crystal, system, functional, remark, result
reaction Mo(CH2CHCH2)Cp(CO)2* → Mo(cyclo[CCHCHCHCH])(CH2CHCH2)(CO)2* + H* on Mo(110), -, rev-vdW-DF2, this method missed its lab check; it probably has a faster way to split, activation barrier from the adsorbed reactant 0.95 eV; energy of the transition state relative to the gas-phase reactant -4.22 eV
PF3* → PF2* + F* on Rh(111), -, optB88-vdW//rev-vdW-DF2, the same calculation in rev-vdW-DF2 missed its lab check, activation barrier from the adsorbed reactant 1.03 eV; energy of the transition state relative to the gas-phase reactant -0.78 eV
IrO(CH2CHCH2)* → IrO* + CH2CHCH2* on Ir(211), -, RPBE//rev-vdW-DF2, -, activation barrier from the adsorbed reactant 0.27 eV
CH3NCH* → CH3NC* + H* on Cu(111), -, rev-vdW-DF2, this method missed its lab check, activation barrier from the adsorbed reactant 0.95 eV
BHCl* → BCl* + H* on Co(0001), -, RPBE//rev-vdW-DF2, -, activation barrier from the adsorbed reactant 0.07 eV
surface dissociation step TiCl3* + * → TiCl2* + Cl* on N/Ti-terminated TiN(100), -, r²SCAN+rVV10//rev-vdW-DF2, the same calculation in rev-vdW-DF2 missed its lab check, activation barrier from the adsorbed reactant 0.97 eV
reaction RuO(chd)* → Ru(chd)* + O* on Ru(0001), "chd: 1,3-cyclohexadiene", RPBE//rev-vdW-DF2, "the barrier may be far too high, as the path may not begin at the reactant's lowest pose; the top lies below the separated reactants or products", activation barrier from the adsorbed reactant -0.06 eV
Al(CH3)Cl2(ads) → Al(CH3)Cl(ads) + Cl(ads) on Al-terminated γ-TiAl(110), -, RPBE//rev-vdW-DF2, -, activation barrier from the adsorbed reactant 0.24 eV; energy of the transition state relative to the gas-phase reactant -0.72 eV
splitting of chemisorbed AlClF2 into adsorbed AlClF and a fluorine adatom on Al-terminated Al3Ti(110), -, RPBE//rev-vdW-DF2, -, activation barrier from the adsorbed reactant 0.59 eV; energy of the transition state relative to the gas-phase reactant -0.93 eV
CH3CHCHC* dissociation into CH2CHCHC* and H* on the Si-terminated C49-TiSi2(021) surface (a < c < b), -, rev-vdW-DF2, this method missed its lab check, activation barrier from the adsorbed reactant 1.46 eV
cyclo[CCHCHCHCHCH]* → CHCHCHCHCHC* on Ni(111), -, RPBE//rev-vdW-DF2, -, activation barrier from the adsorbed reactant 0.72 eV
reaction BBB* → B2* + B* on Ru/Si-terminated CsCl-type RuSi(110), -, r²SCAN+rVV10//rev-vdW-DF2, the same calculation in rev-vdW-DF2 missed its lab check; the surface itself rearranges; the saddle has no imaginary mode on a rigid slab, activation barrier from the adsorbed reactant 1.44 eV
the reaction Al(N(CH3)2)3F* → Al(N(CH3)2)2F* + N(CH3)2* on Al/Ir-terminated IrAl(110), -, rev-vdW-DF2, this method missed its lab check, activation barrier from the adsorbed reactant 0.42 eV
reaction Al(C2H5)3* → Al(C2H5)2* + C2H5* on Al/Ni-terminated NiAl(110) precovered with 5.3 C2H5 per nm², A = 0.94 nm², rev-vdW-DF2, "this method missed its lab check on clean surfaces' barriers; the layer rearranges into a lower form than its reference; an adsorbed state may be short-lived; counts from the reactant's rearranged layer; the top may be too high, as its layer is in a higher form than the reactant's", activation barrier from the adsorbed reactant 1.79 eV
CH3CCH* → CH2CCH* + H* on W(110), -, rev-vdW-DF2, this method missed its lab check, activation barrier from the adsorbed reactant 0.67 eV; energy of the transition state relative to the gas-phase reactant -3.74 eV
surface reaction SiHCl2* → SiCl2* + H* on the Si-terminated IrSi(011) surface (axes b < a < c), -, optB88-vdW//rev-vdW-DF2, "the same calculation in rev-vdW-DF2 missed its lab check; a lower path, on which other bonds change too, may exist", activation barrier from the adsorbed reactant 0.39 eV
the reaction HF* → F* + H* on Al-terminated Al3Ta(110), -, RPBE//rev-vdW-DF2, -, activation barrier from the adsorbed reactant 0.26 eV; energy of the transition state relative to the gas-phase reactant 0.09 eV
the reaction CHOH* → HCO* + H* on Si-terminated NiSi2(111), -, r²SCAN+rVV10//rev-vdW-DF2, the same calculation in rev-vdW-DF2 missed its lab check, activation barrier from the adsorbed reactant 0.46 eV
dissociation step *CH3NC(CH3)NCH2 → *CH3CNCH2 + *CH3N on the (111) facet of NiSi terminated by both Ni and Si, -, optB88-vdW//rev-vdW-DF2, the same calculation in rev-vdW-DF2 missed its lab check; the surface itself rearranges, activation barrier from the adsorbed reactant 1.16 eV; energy of the transition state relative to the gas-phase reactant -2.12 eV
cobalt–ligand bond scission Co(CH3CH(CH2)NC(CH3)NCH(CH3)CH3)* → Co* + CH3CH(CH2)NC(CH3)NCH(CH3)CH3* on Al/Co-terminated CoAl(110), -, optB88-vdW//rev-vdW-DF2, "the same calculation in rev-vdW-DF2 missed its lab check; the program warned about an electronic state; the barrier may be far too high, as the path may not begin at the reactant's lowest pose; DFT didn't follow the whole path", activation barrier from the adsorbed reactant 0.90 eV
CH3CH2CH2CH* dissociation to CH3CH2CH2C* + H* over Si-terminated TiSi(210) (lattice constants b < c < a), -, RPBE//rev-vdW-DF2, -, activation barrier from the adsorbed reactant 0.95 eV
reaction SiOCH(CH2N(CH3)2)(CH3)* → dmap* + Si* on Ni-terminated δ-Ni2Si(100) (axes b < a < c), dmap: 1-dimethylamino-2-propoxide, optB88-vdW//rev-vdW-DF2, the same calculation in rev-vdW-DF2 missed its lab check; the saddle has no imaginary mode on a rigid slab, activation barrier from the adsorbed reactant 0.97 eV
surface dissociation step AlH3* + * → AlH2* + H* on Al/Rh-terminated RhAl(110), -, r²SCAN+rVV10//rev-vdW-DF2, the same calculation in rev-vdW-DF2 missed its lab check, activation barrier from the adsorbed reactant 0.03 eV; energy of the transition state relative to the gas-phase reactant -3.69 eV
elementary step SiBrCl2* + * → SiBrCl* + Cl* on tetragonal WSi2(112) with Si termination, -, r²SCAN+rVV10//rev-vdW-DF2, the same calculation in rev-vdW-DF2 missed its lab check, activation barrier from the adsorbed reactant 0.21 eV